BiS3Sb [#12], ultrathin sheet, N = 2 layers; rev-vdW-DF2; VBM depth below vacuum: 6.0 eV
cotunnite HfO2 [#62], (010)-oriented surface, 4.9 Å thick layer; r2SCAN+rVV10; VBM depth below vacuum: 7.8 eV